Calculated properties

Task: estimate the hybrid DFT (HSE06) result for K2NaSnF8 (space group No. 10).
Answer: calculated minimum direct band gap 4.41 eV and calculated band-gap energy (incl. SOC) 4.39 eV

Task: estimate the DFT (r2SCAN) result for VRhAs (space group No. 62).
Answer: calculated minimum direct band gap 0.12 eV

Q: What does hybrid DFT (HSE06) give for RbKGeSe2S (space group No. 12)?
A: The calculated minimum direct band gap is 2.83 eV and the calculated band-gap energy (incl. SOC) is 2.72 eV.

Task: estimate the hybrid DFT (HSE06) result for CsIrO4 (space group No. 88).
Answer: calculated minimum direct band gap 2.32 eV

Task: estimate the r2SCAN+rVV10 result for K2LiAsS4 (space group No. 70).
Answer: calculated minimum direct band gap 2.24 eV

Task: estimate the hybrid DFT (HSE06) result for Ba2MgB2S6 (space group No. 12).
Answer: calculated minimum direct band gap 2.77 eV and calculated band-gap energy (incl. SOC) 2.72 eV

Task: estimate the DFT (r2SCAN) result for titanite-type CaSi2O5.
Answer: calculated minimum direct band gap 6.06 eV

Task: estimate the r2SCAN+rVV10 result for C8H20AuF6N4P (space group C2/m).
Answer: calculated minimum direct band gap 3.78 eV and calculated band-gap energy (incl. SOC) 3.63 eV